DFT results

scandium ruthenium phosphide (ScRuP) (space group P-62m) / r²SCAN+rVV10 / net moment: 0.0 μB/atom
Mn3GeC (space group R-3m) / GGA-PBE / net moment: 0.0 μB/atom
BGeNaO<sub>4</sub> (space group R3c) / r²SCAN+rVV10 / net moment: 0.0 μB/atom
Hg-Pb compound Hg<sub>3</sub>Pb (space group Pm-3m) / r²SCAN / net moment: 0.0 μB/atom